Simulation summary

[r2SCAN meta-GGA] orthorhombic Ta₂W₂B (111) surface (space group Cmcm, No. 63): E_vac − E_F = 4.75 eV
[r2SCANh] Pb4La4Ti7O24 (space group R3): net spin moment = 0.00 Bohr magnetons per atom
[r2SCAN meta-GGA] tetragonal Ca₂BiO (space group I4/mcm, No. 140): electric field gradient V_zz at the Bi site = 107.06 10²¹ V/m², bismuth quadrupole asymmetry parameter = 0.00, highest ²⁰⁹Bi NQR frequency = 182.1 MHz
[HSE06 hybrid DFT] ZrTiRu3RhAlSi (space group R3m): heat of formation = -1.13 eV per atom
[r2SCAN meta-GGA] cubic W₃Al (space group Fm3̄m, No. 225): density ρ = 15.46 g/cm3, decomposition energy (negative if stable) = 226 meV per atom, cohesive energy = 6.73 eV per atom, density of states at the Fermi level = 0.79 per eV per atom
[r2SCAN meta-GGA] hexagonal Nb₄As₃N (space group P6₃/mmc, No. 194): volume per atom = 15.9 Å³/atom
[AMSET without the carriers' screening of phonons (r2SCAN's bands fitted to HSE06's, with spin-orbit coupling)] chalcopyrite InGaP2 (space group I-42d), temperature: 300, bands: hse06, carriers: holes, doping: 19: polar optical phonon scattering rate of holes in the pure crystal at 300 K = 17.7 per ps, thermoelectric power from AMSET for 10¹⁹ holes/cm³ at 300 K = 287 uV/K
[r2SCAN+rVV10] monoclinic NbSeBr₃ (101̄) surface (space group P2/c, No. 13): surface formation energy = 0.25 J m-2
[r2SCAN meta-GGA] tetragonal MgGeTeO₆ (space group P4₂nm, No. 102), temperature: 300: κ_ph ∥ c (300 K, BTE, r2SCAN) = 26.99 W/mK
[r2SCAN+D4] monoclinic BiSbS₃ (space group C2/m, No. 12): heat of formation = -0.34 eV per atom
[PBEsol, with HSE06's band energies] trigonal RuBr₂ (space group P3̄m1, No. 164), carriers: holes: hole mobility μ_h along the most favorable axis, calculated with full matrix elements = 36 cm²/Vs, basal-plane hole mobility (tetragonal, trigonal or hexagonal crystal) = 36 cm²/Vs, mobility of holes in the c direction for tetragonal, trigonal or hexagonal symmetry = 26 cm²/Vs, density-of-states-mass-weighted hole mobility = 520 cm²/Vs, hole transport relaxation time τ_h = 28 fs, magnitude of the Seebeck coefficient at a hole concentration of 10¹⁸ cm⁻³ in that model = 650 uV/K
[r2SCAN+rVV10] Nd2YIn3O9 (space group P63cm): shear modulus of elasticity = 61 GPa, elastic modulus = 161 GPa
[r2SCAN+rVV10] Na2SbAsSe4 (space group P1): density ρ = 4.37 g/cm3, decomposition energy (negative if stable) = 9 meV per atom, cohesive energy = 3.05 eV per atom
[r2SCAN meta-GGA] trigonal AlGeP (011̄3) surface (space group P3m1, No. 156) (remark: may be polar): surface formation energy = 1.13 J m-2
[a photodiode's simulation (drift-diffusion, with HSE06's gap and carriers and r2SCAN+rVV10's spectrum)] tetragonal CaPb₄Te₅ (space group I4/m, No. 87), wavelength: 850, thickness: 600, diameter: 5, bias: 1.2, gap: HSE06, bands: hse06: photodiode 3 dB bandwidth = 23.83 GHz, QE at 850 nm = 100 %, bandwidth × quantum efficiency = 23.83 GHz, saturation current density J_sat = 15353.9 A/cm²
[r2SCAN+rVV10, from the Fermi surface] monoclinic ordered Zr₀.₅Ti₀.₅Te₂ (space group P2/m, No. 10): mean plasma frequency = 2.23 eV